First-principles data

| formula | symmetry | method | ΔHf [eV atom⁻¹] |
|---|---|---|---|
| orthorhombic SrThPt2 | Pmmn, No. 59 | r2SCAN+rVV10 | -1.10 |
| orthorhombic Sr2Pt2H | Pmmn, No. 59 | r²SCAN | -0.66 |
| hexagonal La3MgAlS7 | P63, No. 173 | r²SCAN | -2.16 |
| orthorhombic NaLaTi2O6 | Cmcm, No. 63 | r²SCAN | -3.28 |
| tetragonal KNaGdTaO5 | P4/nmm, No. 129 | r²SCAN | -2.97 |
| cubic NdRhSi | P213, No. 198 | r²SCAN | -1.02 |
| PaNi2Si2 | I4/mmm | r²SCAN | -0.79 |
| tetragonal ScIr2Si2 | I4/mmm, No. 139 | GGA-PBEsol | -1.01 |